First-principles data

| formula | case | functional | remark | ²H quadrupole coupling constant C_Q [MHz] | EFG asymmetry parameter η |
|---|---|---|---|---|---|
| InGaZnO4 quenched into the amorphous state at 3 K ps⁻¹ | H atom (neighbours Zn at 1.75 Å (which has 3 O), In at 1.92 Å (5 O); nearest O at 2.75 and 2.77 Å) at an O vacancy holding one H (charge +1; as H on metal; the missing O was bonded to 3 In and 1 Zn; nearest metals Zn at 2.0 Å, In at 2.0 Å, In at 2.7 Å, In at 3.1 Å and Ga at 3.3 Å) | r2SCAN | such values missed their lab check, which had only other elements; a learned potential made the glass | 0.059 | 0.07 |